DFT results

r2SCAN+rVV10 gives sodium lanthanum bromide (Na$_{3}$LaBr$_{6}$) in R3, no. 146 a magnetic moment of 0.00 μB per atom.